Calculated properties

1. VCuBe4 intermetallic [F-43m, #216]: r²SCAN formation enthalpy -0.04 eV per atom
2. BeBr2 [Ibam]: G0W0 with spin-orbit coupling calculated band gap 8.01 eV